Simulation summary

1. BaSrZnTeO₆ (F-43m, no. 216): revTPSS (remark: doubtful: the cell and its end members may not have kept one structure) energy of mixing from Ba2ZnTeO6 and Sr2ZnTeO6 in the Fm-3m structure 7.123 meV/atom